Calculated properties

r2SCAN predicts that Ce1 N4 Zr2 (R$\bar{3}$m) has an E$_{form}$ of -1.72 eV atom⁻¹.